Computed values

Within GGA-PBEsol, the band of the symmetric C-H stretch of CH3 bonded to C (3 modes per cell) at the reacting site after the step O-H* + Hf(OEt)4 → O-Hf(OEt)3* + EtOH on hydroxylated α-cristobalite SiO₂(101) (single silanols, 4.9 OH/nm²) (cell covering 1.6 square nanometres) (remark: not checked against measurements; the product may have lower forms) is found to have an IR intensity per cell from the dynamic dipole normal to the surface of 5.1 km/mol.
Within GGA-PBEsol, the band of the Si-O stretch of OH bonded to Si (mixed with the bend of OH bonded to Si; one mode per cell) at the reacting site after the step O-H* + HfCl4 → O-HfCl3* + HCl on Si(100)-(2×1), with one OH and one H on each dimer, and every OH on the same side of the row (1.2 nm² cell) (remark: not checked against measurements; the product may have lower forms; rough, from few k-points) is found to have a sum of the two in-plane components of the infrared intensity per cell of 120 km/mol.
The band of the scissor of NH2 bonded to Si (mixed with the scissor of NH2 bonded to Hf; the lower in wavenumber of 2 such; one mode per cell) at the reacting site before the step N-HfCl(NH2)2* + NH3 → N-Hf(NH2)3* + HCl (earlier: HfCl4 binds at N-H and loses Cl as HCl, then NH3 replaces the grafted group's Cl with NH2, releasing HCl (twice)) on β-Si₃N₄(0001) with NH₂ and NH coverages of 6.0 and 6.0 nm⁻² (cell covering 1.5 square nanometres) was studied in rev-vdW-DF2 (remark: not checked against measurements), where its IR intensity per cell from the dynamic dipole normal to the surface equals 13 km/mol.
Within GGA-PBEsol, the band of the symmetric In-O stretch of OH bonded to In and Zr (mixed with the Zr-O stretch of OH bonded to In and Zr; antisymmetric Zn-O stretch of O bonded to two Zn and Zr; one mode per cell) at the reacting site after the step O-ZrCl3* + H2O → O-ZrCl2(OH)* + HCl (earlier: ZrCl4 binds at O-H and loses Cl as HCl) on amorphous InGaZnO₄ surface carrying 6.9 × 10¹⁴ OH/cm² (cell covering 1.2 square nanometres) (remark: not checked against measurements; one small patch, and a learned potential made the glass; other bonds also changed, which the equation doesn't show; the product may have lower forms; less sure, as it couples to atoms that were held; rough, from few k-points) is found to have a sum of the two in-plane components of the infrared intensity per cell of 230 km/mol.